Q: What does rev-vdW-DF2//r²SCAN+rVV10 give for the initially bare monoclinic HfO$_{2}$ ($\bar{1}$11) surface after exchanging 0.8 O nm⁻² for 2 Cl apiece (surface area of 1.31 nm² per cell)?
A: The modification-induced vacuum level shift, measured against the potential deep inside the slab is 0.31 eV.